## AlIn3Te4 [Pm-3m]
PET-OMat-S (machine-learned potential) results
V/N: 30 Å³ per atom

## CaHfF6 [Fm-3m]
GGA-PBEsol results
lowest zone-center optical phonon frequency (negative if imaginary): 29.73 cm-1

## Ge2Si [I41/amd], +2% biaxial strain in the (110) plane
PET-MAD-S 1.6 (machine-learned potential) results
V/N: 22 Å³ per atom

## Hf2VPt [P4/mmm]
r²SCAN results
E_f: -0.5 eV per atom

## MgHg4SeTe4 [Imm2], pressurized to 1 GPa
HSE results
calculated Eg^dir: 0.388 eV

## MgCdSeS [Pmm2]
HSE03 results
remark: without LO-TO splitting
maximum zone-center phonon frequency (no LO-TO splitting): 274 cm-1

## TlScF6 [R-3], uniaxial [0001] strain of +1.2%
GGA-PBEsol results
calculated band-gap energy: 4.1 eV

## MoCuAl [Fmmm]
SevenNet-0 (machine-learned potential) results
remark: doubtful: it relaxed to a cell whose proportions differ from the given one's by over 8%
V/N: 15 Å³ per atom

## L12 TaRh3, uniaxial [110] strain of -2.4%
r2SCAN+SOC results
density of states within about 0.2 eV of the Fermi energy: 0.482 states/eV per atom
mean carrier speed at the Fermi energy: 5.607 10⁵ m/s
strain energy: 12.51 meV/atom
σ (uniaxial, tension positive): -11.90 GPa

## VPd2Al [Fm-3m]
SCAN+rVV10 results
remark: not the ground state
net magnetic moment μ: 0.6 Bohr magnetons per atom

## Ge2Sn2TeSSe2 [Cm]
r²SCAN results
remark: doubtful: the gap is so narrow that the bands may be inverted
hole effective mass (harmonic mean over directions): 0.164 mₑ

## Si5GeSn4 [R3m], pressurized to 4 GPa
rev-vdW-DF2 results
V/N: 25 Å³ per atom